Q: What does PBEsol give for tetragonal Ga<sub>2</sub>NbMg [P4/mmm, #123]?
A: The bulk modulus B<sub>0</sub> is 111 GPa.